Task: estimate the GW (G0W0@r²SCAN) result for BiInRb₂I₆ [#225].
Answer: absorption edge at α = 10 μm⁻¹ 1.844 eV, reflectance R at λ = 589 nm 32.88 %, index of refraction at 589 nm 3.330, extinction coefficient k at 589 nm 1.046, index of refraction at 193 nm 1.715 and extinction coefficient k at 193 nm 0.424

Task: estimate the revTPSS result for CaSrSe₄ [#125].
Answer: absorption edge at α = 10 μm⁻¹ 2.189 eV, reflectance R at λ = 589 nm 30.94 %, index of refraction at 589 nm 3.480, extinction coefficient k at 589 nm 0.296, index of refraction at 193 nm 2.331 and extinction coefficient k at 193 nm 1.934

Q: What does GW (G0W0@r²SCAN) give for PdTeO₃ [#11] (+2% (001) biaxial strain)?
A: The absorption edge at α = 10 μm⁻¹ is 3.127 eV, the reflectance R at λ = 589 nm is 17.37 %, the index of refraction at 589 nm is 2.429, the extinction coefficient k at 589 nm is 0.000, the index of refraction at 193 nm is 2.176 and the extinction coefficient k at 193 nm is 1.132.

Task: estimate the WC result for Bi₄Sr₄K₂RbCs [#107] (+1.6% (001) biaxial strain).
Answer: absorption edge at α = 10 μm⁻¹ 1.685 eV, reflectance R at λ = 589 nm 36.33 %, index of refraction at 589 nm 3.704, extinction coefficient k at 589 nm 1.068, index of refraction at 193 nm 0.768 and extinction coefficient k at 193 nm 0.913

Task: estimate the mBEEF result for BiAlTe [#62].
Answer: absorption edge at α = 10 μm⁻¹ 1.939 eV, reflectance R at λ = 589 nm 38.98 %, index of refraction at 589 nm 4.192, extinction coefficient k at 589 nm 0.721, index of refraction at 193 nm 1.110 and extinction coefficient k at 193 nm 2.099

Q: What does DFT-PBEsol give for TeS₂ (tellurium disulfide) [#92]?
A: The absorption edge at α = 10 μm⁻¹ is 1.255 eV, the reflectance R at λ = 589 nm is 52.38 %, the index of refraction at 589 nm is 4.833, the extinction coefficient k at 589 nm is 2.564, the index of refraction at 193 nm is 1.264 and the extinction coefficient k at 193 nm is 1.262.

Q: What does DFT-PBEsol give for Nb₃TaRb₄N₈ [#81]?
A: The absorption edge at α = 10 μm⁻¹ is 2.453 eV, the reflectance R at λ = 589 nm is 28.07 %, the index of refraction at 589 nm is 3.254, the extinction coefficient k at 589 nm is 0.029, the index of refraction at 193 nm is 2.059 and the extinction coefficient k at 193 nm is 1.434.

Q: What does evGW@r²SCAN give for 2H-strontium nickelate?
A: The absorption edge at α = 10 μm⁻¹ is 4.497 eV, the reflectance R at λ = 589 nm is 16.22 %, the index of refraction at 589 nm is 2.348, the extinction coefficient k at 589 nm is 0.000, the index of refraction at 193 nm is 1.230 and the extinction coefficient k at 193 nm is 1.600.

Q: What does QSGW give for GeSiO₃ [#221]?
A: The absorption edge at α = 10 μm⁻¹ is 4.172 eV, the reflectance R at λ = 589 nm is 17.15 %, the index of refraction at 589 nm is 2.414, the extinction coefficient k at 589 nm is 0.000, the index of refraction at 193 nm is 3.186 and the extinction coefficient k at 193 nm is 1.637.

Task: estimate the DFT-r2SCAN result for defect chalcopyrite manganese gallium selenide (+1% [001] uniaxial strain, lateral dimensions fixed).
Answer: absorption edge at α = 10 μm⁻¹ 2.860 eV, reflectance R at λ = 589 nm 24.21 %, index of refraction at 589 nm 2.935, extinction coefficient k at 589 nm 0.081, index of refraction at 193 nm 2.134 and extinction coefficient k at 193 nm 1.820

Task: estimate the DFT-HSE06 result for CuSrSF [#129] (-2.4% strain applied along the [001] axis).
Answer: absorption edge at α = 10 μm⁻¹ 3.866 eV, reflectance R at λ = 589 nm 14.36 %, index of refraction at 589 nm 2.221, extinction coefficient k at 589 nm 0.000, index of refraction at 193 nm 2.266 and extinction coefficient k at 193 nm 1.121

Q: What does RS-DDH give for calcite-type AlBO3 [R-3c]?
A: The absorption edge at α = 10 μm⁻¹ is 10.45 eV, the reflectance R at λ = 589 nm is 5.858 %, the index of refraction at 589 nm is 1.639, the extinction coefficient k at 589 nm is 0.000, the index of refraction at 193 nm is 1.728 and the extinction coefficient k at 193 nm is 0.000.

Task: estimate the r²SCAN+rVV10 result for SnHf₂S₅Se [#156].
Answer: absorption edge at α = 10 μm⁻¹ 2.165 eV, reflectance R at λ = 589 nm 33.90 %, index of refraction at 589 nm 3.753, extinction coefficient k at 589 nm 0.346, index of refraction at 193 nm 2.452 and extinction coefficient k at 193 nm 1.769

Task: estimate the DFT-r2SCAN result for Ba2Sc2O5 [Pbam] (at 2 GPa).
Answer: absorption edge at α = 10 μm⁻¹ 4.821 eV, reflectance R at λ = 589 nm 12.76 %, index of refraction at 589 nm 2.111, extinction coefficient k at 589 nm 0.000, index of refraction at 193 nm 2.416 and extinction coefficient k at 193 nm 1.171

Q: What does sX-LDA give for Ga₄PAsSb₂ [#38] (at 1.5 gigapascals)?
A: The absorption edge at α = 10 μm⁻¹ is 1.875 eV, the reflectance R at λ = 589 nm is 38.33 %, the index of refraction at 589 nm is 4.118, the extinction coefficient k at 589 nm is 0.717, the index of refraction at 193 nm is 1.147 and the extinction coefficient k at 193 nm is 2.576.

Task: estimate the DFT-PBEsol result for CaTiF₆ (calcium hexafluorotitanate) [#148].
Answer: absorption edge at α = 10 μm⁻¹ 5.306 eV, reflectance R at λ = 589 nm 4.430 %, index of refraction at 589 nm 1.533, extinction coefficient k at 589 nm 0.000, index of refraction at 193 nm 1.208 and extinction coefficient k at 193 nm 0.055

Task: estimate the DD-r²SCANH result for Ag3CuS2 [I41/a] (+0.8% biaxial strain in the (001) plane).
Answer: absorption edge at α = 10 μm⁻¹ 2.615 eV, reflectance R at λ = 589 nm 28.91 %, index of refraction at 589 nm 3.320, index of refraction at 193 nm 1.953 and extinction coefficient k at 193 nm 1.724

Task: estimate the r²SCAN+D3(BJ) result for SbN₉ [#148] (at 2 gigapascals).
Answer: absorption edge at α = 10 μm⁻¹ 3.679 eV, reflectance R at λ = 589 nm 17.66 %, index of refraction at 589 nm 2.450, extinction coefficient k at 589 nm 0.000, index of refraction at 193 nm 1.663 and extinction coefficient k at 193 nm 2.056

Task: estimate the DFT-HSE06 result for CaGaNO [Pca21].
Answer: absorption edge at α = 10 μm⁻¹ 4.859 eV, index of refraction at 589 nm 2.038, index of refraction at 193 nm 2.415 and extinction coefficient k at 193 nm 0.609

Q: What does DFT-r2SCAN give for Pb2ZnF6 [I4/mmm] (on the lattice of Ba2ZnF6)?
A: The absorption edge at α = 10 μm⁻¹ is 5.423 eV, the reflectance R at λ = 589 nm is 8.455 %, the index of refraction at 589 nm is 1.820, the extinction coefficient k at 589 nm is 0.000, the index of refraction at 193 nm is 2.032 and the extinction coefficient k at 193 nm is 1.045.

Q: What does DFT-PBEsol give for NbBi₂LiO₆ [#146] (R3 configuration, 71% heteroatomic pairs) (remark: doubtful: a label or description may not fit the structure that was computed)?
A: The absorption edge at α = 10 μm⁻¹ is 3.094 eV, the reflectance R at λ = 589 nm is 22.77 %, the index of refraction at 589 nm is 2.825, the extinction coefficient k at 589 nm is 0.000, the index of refraction at 193 nm is 2.124 and the extinction coefficient k at 193 nm is 1.991.

Q: What does r²SCAN+D3(BJ) give for Pt₂HfSe₆ [#12]?
A: The absorption edge at α = 10 μm⁻¹ is 1.356 eV, the reflectance R at λ = 589 nm is 42.41 %, the index of refraction at 589 nm is 4.026, the index of refraction at 193 nm is 2.124 and the extinction coefficient k at 193 nm is 1.662.

Q: What does DFT-r2SCAN give for Mg₃CdS₄ [#25]?
A: The absorption edge at α = 10 μm⁻¹ is 4.168 eV, the reflectance R at λ = 589 nm is 13.74 %, the index of refraction at 589 nm is 2.178, the extinction coefficient k at 589 nm is 0.000, the index of refraction at 193 nm is 2.553 and the extinction coefficient k at 193 nm is 1.432.

Task: estimate the DFT-PBEsol result for CaHF (calcium hydride fluoride) [#59].
Answer: absorption edge at α = 10 μm⁻¹ 4.104 eV, reflectance R at λ = 589 nm 8.799 %, index of refraction at 589 nm 1.843, extinction coefficient k at 589 nm 0.000, index of refraction at 193 nm 1.467 and extinction coefficient k at 193 nm 0.787

Q: What does DD-RSH-CAM give for α-SnSe [Pnma]?
A: The absorption edge at α = 10 μm⁻¹ is 1.619 eV, the reflectance R at λ = 589 nm is 47.52 %, the index of refraction at 589 nm is 4.911, the extinction coefficient k at 589 nm is 1.577, the index of refraction at 193 nm is 1.010 and the extinction coefficient k at 193 nm is 2.334.
When it is measured, the refractive index is 3.595 (long-wavelength limit, n infinity).

Task: estimate the TASK result for MgBa₂SeO₆ [#225].
Answer: absorption edge at α = 10 μm⁻¹ 7.430 eV, reflectance R at λ = 589 nm 10.37 %, index of refraction at 589 nm 1.950, extinction coefficient k at 589 nm 0.000, index of refraction at 193 nm 2.073 and extinction coefficient k at 193 nm 0.027

Q: What does GW (G0W0@r²SCAN) give for Cu₂BaSe₂ [#62] (+3% (001) biaxial strain)?
A: The absorption edge at α = 10 μm⁻¹ is 2.210 eV, the reflectance R at λ = 589 nm is 29.34 %, the index of refraction at 589 nm is 3.310, the extinction coefficient k at 589 nm is 0.400, the index of refraction at 193 nm is 2.348 and the extinction coefficient k at 193 nm is 1.863.

Task: estimate the DFT-r2SCAN result for Bi₂TeO₆ [#64].
Answer: absorption edge at α = 10 μm⁻¹ 3.378 eV, reflectance R at λ = 589 nm 17.57 %, index of refraction at 589 nm 2.443, extinction coefficient k at 589 nm 0.001 and index of refraction at 193 nm 2.426

Q: What does DFT-PBEsol give for BiLuSi₂O₇ [#5]?
A: The absorption edge at α = 10 μm⁻¹ is 4.424 eV, the reflectance R at λ = 589 nm is 12.23 %, the index of refraction at 589 nm is 2.076, the extinction coefficient k at 589 nm is 0.000, the index of refraction at 193 nm is 2.176 and the extinction coefficient k at 193 nm is 0.929.

Q: What does DFT-HSE06 give for ZrBiLaCaO₆ [#146] (at the lattice parameters of SrLaBiZrO₆)?
A: The absorption edge at α = 10 μm⁻¹ is 5.284 eV, the reflectance R at λ = 589 nm is 11.45 %, the index of refraction at 589 nm is 2.023, the extinction coefficient k at 589 nm is 0.000, the index of refraction at 193 nm is 2.716 and the extinction coefficient k at 193 nm is 0.605.

Q: What does rev-vdW-DF2 give for N (nitrogen) [#71] (at 1.5 gigapascals)?
A: The absorption edge at α = 10 μm⁻¹ is 7.574 eV, the reflectance R at λ = 589 nm is 4.370 %, the index of refraction at 589 nm is 1.529, the extinction coefficient k at 589 nm is 0.000, the index of refraction at 193 nm is 1.791 and the extinction coefficient k at 193 nm is 0.000.
Measurements on N2 (solid) at ambient pressure find a refractive index of 1.22 (at 488 nm, 60 K).

Task: estimate the HSE06+D3 result for 2H beta-gallium selenide (-1% strain applied along the [0001] axis).
Answer: absorption edge at α = 10 μm⁻¹ 3.615 eV, reflectance R at λ = 589 nm 22.17 %, index of refraction at 589 nm 2.779, extinction coefficient k at 589 nm 0.035, index of refraction at 193 nm 2.050 and extinction coefficient k at 193 nm 2.151
As measured, unstrained GaSe (phase not stated) has a refractive index of 3 (at 514 nm).